DFT results

one N atom replacing one O atom in a-InGaZnO4 at a reduced density of 4.75 g/cm³ (O site originally coordinated by Ga (1.83 Å), Zn (2.00 Å) and In (2.06 Å)) was studied in HSE (remark: a learned potential made the glass; not checked against measurements, and a related check on crystals missed; a single hole may be bound too weakly; one site in one model), where its donor level (+/0) below Ec equals 1.41 eV, its acceptor level (0/-) below Ec equals 0.52 eV, its donor level (+/0) above Ev equals 1.28 eV and its acceptor level (0/-) above Ev equals 2.17 eV.